First-principles data

When an ordered monolayer of the phosphonic acid C11H25O3P (R-PO(OH)2 → RPO3H* + ½ H2, R = undecyl) on bare Al(111) (4.15 molecules per nm², 2 per cell) is calculated with BEEF-vdW on rev-vdW-DF2 geometries (remark: not checked against measurements), the φ (uncoated substrate) is 4.27 eV.
We ran rev-vdW-DF2 on an ordered monolayer of the thiol C12H23F3S (R-SH → RS* + ½ H2, R = 12,12,12-trifluorododecyl) on (111) face of bare iridium (areal density 3.14 nm⁻², 1-molecule supercell) (remark: not checked against measurements) and found that its φ (uncoated substrate) is 5.79 eV.